First-principles data

1. HgZnTe2 (P-4m2): HSE06 (remark: without LO-TO splitting) highest-frequency Γ mode without LO–TO splitting 179 cm⁻¹
2. ZrSiC2 (Pmn21): PET-OMAD-S (machine-learned potential) (remark: without LO-TO splitting) highest-frequency Γ mode without LO–TO splitting 833 cm⁻¹
3. PO2 (C2): rVV10 (remark: without LO-TO splitting) highest-frequency Γ mode without LO–TO splitting 842 cm⁻¹
4. SnIn2Te5 (P1): r2SCAN (remark: without LO-TO splitting) highest-frequency Γ mode without LO–TO splitting 183 cm⁻¹
5. ZnGeO3 (Amm2): rigid-ion Morse (force field) (remark: without LO-TO splitting) highest-frequency Γ mode without LO–TO splitting 924 cm⁻¹
6. Zn4Be4S5Se3 (R3m): PET-OMAD-S (machine-learned potential) (remark: without LO-TO splitting) highest-frequency Γ mode without LO–TO splitting 603 cm⁻¹
7. SrSbBiO6 (P312), uniaxial ε_[11-20] = +3%, ε⊥ = 0: PBEsol (remark: without LO-TO splitting) highest-frequency Γ mode without LO–TO splitting 602 cm⁻¹
8. MgSrBaB2S6 (Cm): PBEsol (remark: without LO-TO splitting) highest-frequency Γ mode without LO–TO splitting 860 cm⁻¹
9. Lu2PbI2 (R-3m), -0.75% biaxial strain in the (0001) plane: r2SCAN+D3(BJ) (remark: without LO-TO splitting) highest-frequency Γ mode without LO–TO splitting 143 cm⁻¹
10. PbMg2O4 (Fd-3m): PBEsol (remark: without LO-TO splitting) highest-frequency Γ mode without LO–TO splitting 629 cm⁻¹
11. LaCaCsBr6 (P312): PBEsol (remark: without LO-TO splitting) highest-frequency Γ mode without LO–TO splitting 208 cm⁻¹
12. ZrSn2S2Se4 (P3m1): rVV10 (remark: without LO-TO splitting) highest-frequency Γ mode without LO–TO splitting 295 cm⁻¹
13. AuPtLaZn (R3m): PBEsol (remark: without LO-TO splitting) highest-frequency Γ mode without LO–TO splitting 191 cm⁻¹
14. Sc3S2 (R-3m): LDA (remark: without LO-TO splitting) highest-frequency Γ mode without LO–TO splitting 362 cm⁻¹
15. Ga4InP4Sb (R3m), shear strain of +6.75% between the [11-20] and [1-100] directions: r2SCAN (remark: without LO-TO splitting) highest-frequency Γ mode without LO–TO splitting 373 cm⁻¹
16. InHgI (F-43m): PBEsol (remark: without LO-TO splitting) highest-frequency Γ mode without LO–TO splitting 73 cm⁻¹
17. OsRbF6 (R-3), same cell size and shape as KOsF6: HSE06 (remark: without LO-TO splitting) highest-frequency Γ mode without LO–TO splitting 699 cm⁻¹
18. Ga2Sc3N5 (C2/m): r2SCAN (remark: without LO-TO splitting) highest-frequency Γ mode without LO–TO splitting 650 cm⁻¹
19. Bi6Cd4O13 (Amm2): PBEsol (remark: without LO-TO splitting) highest-frequency Γ mode without LO–TO splitting 646 cm⁻¹
20. Ga5AlP6 (P3m1): PBEsol (remark: without LO-TO splitting) highest-frequency Γ mode without LO–TO splitting 452 cm⁻¹
21. MoHgO4 (C2/c), uniaxial ε_[100] = +2.4%, ε⊥ = 0: r2SCAN (remark: without LO-TO splitting) highest-frequency Γ mode without LO–TO splitting 925 cm⁻¹
22. PtTe2 (P-3m1), +2.25% shear strain between [1-100] and [11-20]: HSEsol (remark: without LO-TO splitting) highest-frequency Γ mode without LO–TO splitting 184 cm⁻¹
23. NiCoO3 (R-3): CHGNet 0.3.0 (machine-learned potential) (remark: without LO-TO splitting) highest-frequency Γ mode without LO–TO splitting 483 cm⁻¹
24. HfS (I41md): MACE-MPA-0+D3(BJ) (machine-learned potential) (remark: without LO-TO splitting) highest-frequency Γ mode without LO–TO splitting 286 cm⁻¹
25. Sn2Ni2ScLa (P-3m1), under an applied pressure of 3 GPa: PET-OMAD-S (machine-learned potential) (remark: without LO-TO splitting) highest-frequency Γ mode without LO–TO splitting 231 cm⁻¹
26. NbY6O12 (R-3): PBEsol (remark: without LO-TO splitting) highest-frequency Γ mode without LO–TO splitting 724 cm⁻¹
27. Ca2Au3Si (R-3m): HISS (remark: without LO-TO splitting) highest-frequency Γ mode without LO–TO splitting 225 cm⁻¹
28. Pt2FeNb (P4/mmm): PBEsol (remark: without LO-TO splitting) highest-frequency Γ mode without LO–TO splitting 205 cm⁻¹
29. HgZnMgO3 (P2/m), uniaxial strain ∥ [001]: -2%: r2SCAN (remark: without LO-TO splitting) highest-frequency Γ mode without LO–TO splitting 690 cm⁻¹
30. Zn2HgCdSe4 (Cm): PBEsol (remark: without LO-TO splitting) highest-frequency Γ mode without LO–TO splitting 210 cm⁻¹
31. GaNi2Ag (P4/mmm), same cell size and shape as PdNi2Ga: PBEsol (remark: without LO-TO splitting) highest-frequency Γ mode without LO–TO splitting 271 cm⁻¹
32. HgMg3Te4 (P-43m), uniaxial ε_[001] = +3%, ε⊥ = 0: HSE06 (remark: without LO-TO splitting) highest-frequency Γ mode without LO–TO splitting 260 cm⁻¹